Simulation summary

Zr_Al point defect close to the interface of amorphous ZrO<sub>2</sub> on amorphous Al<sub>2</sub>O<sub>3</sub> (at a depth of 1.0 Å in amorphous Al<sub>2</sub>O<sub>3</sub> from interface 1, 5-fold coordinated by O) was studied in HSE06 (remark: one site in one model; the glass itself may hold the carrier; not converged with the cell's size; this method missed its lab check), where its transition level above valence band of amorphous ZrO2 (+1/-1) equals 4.63 eV, its transition level below conduction band of amorphous ZrO2 (+1/-1) equals 0.43 eV, its transition level above valence band of amorphous Al2O3 (+1/-1) equals 4.64 eV and its transition level below conduction band of amorphous Al2O3 (+1/-1) equals 0.79 eV.